Simulation summary

optB86b-vdW run on few-layer MoS2 (5 layers, stacked AbA CaC AbA CaC AbA), stacking order: bottom → top, anions: uppercase (remark: not checked against measurements; this method probably binds layers somewhat too strongly) finished: interlayer binding energy (per interface) = 25.22 meV/Å²
B3LYP-D4/C-PCM run on second transition state in the aqueous cleavage of the Si-Si bond of SiF3-SiH3 (a cluster model of silicon) by F⁻ with NH4⁺, 3 further explicit waters, etchant at 1 mol/L, its parts already together, associative path; at this point: Si-O forms finished: Si-Si distance (bond to the leaving group) = 2.351 Å, magnitude of the imaginary frequency = 67 cm-1, Si-O distance (forming bond) = 2.607 Å, angle between the forming bond and the bond to the leaving group = 76 degrees
r²SCAN ΔSCF on HSE06 geometries run on amorphous InGaZnO4 with an amorphous Al2O3 overlayer, added F atom (bonded to 1 Zn at 2.02 Å and 1 In at 2.12 Å with an angle of 100°; 6.0 Å into the amorphous InGaZnO4 from the interface) at an O vacancy with added F (charge +1; 6.0 Å into the amorphous InGaZnO4 from the interface) in a stack (remark: atoms' shifts narrowly missed their lab check; one small model of the interface; includes a wider rearrangement of the stack) finished: core-level F 1s binding energy (from the valence band maximum of amorphous InGaZnO4, calibrated to one measured line) = 683.33 eV
B3LYP-D4/C-PCM run on aqueous cleavage of the Ge-Si bond of GeH2-Si on an edge of a ten-atom cage cut from silicon and capped with H, as on a (100) face, with Si elsewhere (a cluster model of SiGe) by F⁻, with 3 extra water molecules treated explicitly, 1 mol L⁻¹ etchant, direct pathway involving no adduct (remark: this method missed its lab check; ωB97M-V's barriers for Ge and SiGe are far above those from measured etch rates) finished: Gibbs energy rise at 25 °C (between the two points that set ωB97M-V's barrier) = 170.3 kJ/mol
HSE06-D3(BJ)//r²SCAN+rVV10 run on β-Si3N4(0001) surface with 6.0 NH2 groups and 6.0 NH groups per nm², etch step (*N)2(*NH)SiBr + H2O(g) → (*N)2(*NH)Si(OH) + HBr(g) (H2O replacing Br), computational cell spanning 1.50 nm² in the surface plane (remark: r2SCAN+rVV10 missed its lab check on barriers; the saddle may be that of another motion) finished: activation barrier (from the adsorbed state) = 1.58 eV, transition-state energy (relative to the separated reactants) = 1.10 eV, reverse barrier (from the adsorbed products) = 1.41 eV
HSE06 on r²SCAN geometries run on a-In-Zn-O (cation ratio In:Zn = 1:2), O atom (bonded to 1 In and 3 Zn; 3.05 Å from the defect) at two interstitial H from a split H2 (charge 0; as one H on metal and a hydroxyl; the metals nearest to either H are Zn at 1.6 Å, Zn at 2.4 Å, Zn at 2.4 Å, Zn at 2.5 Å and In at 2.6 Å) (remark: such values missed their lab check; a learned potential made the glass) finished: quadrupole coupling C_Q of ¹⁷O = 2.67 MHz
G0W0@ωB97X-D3(BJ)//ωB97X-D3(BJ) run on gaseous CoH(CO)2, name: dicarbonylhydridocobalt (remark: not checked against measurements) finished: binding energy of occupied level 7 (counted from the highest, with levels of like energy grouped) = 10.7 eV, binding energy of occupied level 8 (counted from the highest, with levels of like energy grouped) = 11.1 eV, binding energy of occupied level 9 (counted from the highest, with levels of like energy grouped) = 15.4 eV, binding energy of occupied level 10 (counted from the highest, with levels of like energy grouped) = 15.7 eV, binding energy of occupied level 11 (counted from the highest, with levels of like energy grouped) = 16.7 eV, binding energy of occupied level 12 (counted from the highest, with levels of like energy grouped) = 16.9 eV
r²SCAN on HSE06 geometries run on diamond-cubic Ge (Fd-3m), interstitial vanadium (V, which isn't a vacancy), at the measured lattice, charge +2, spin 3/2, about Td symmetry, nucleus: Ge with 4 Ge at 2.45 to 2.52 Å and 1 V at 2.86 Å, 2.86 Å from the atom with the most spin, mean of 6 alike (remark: the isotropic part lacks core polarization) finished: isotropic ⁷³Ge hyperfine coupling a = -0.81 MHz, axial ⁷³Ge hyperfine coupling b (A∥ = a + 2b) = -1.23 MHz